Calculated properties

* N diffusion along the coincidence interface between Mo (110) and the Ta-terminated (0001) face of WC-type TaN, periodic interface cell with 15:14 surface cells, 0.4° between the lattices, TaN strain 1.4% × -0.7%: r2SCAN (remark: this method missed its lab check; an idealized interface) interstitial N migration energy along [1̄11] 2.52 eV, interstitial N migration energy along [11̄2] 2.52 eV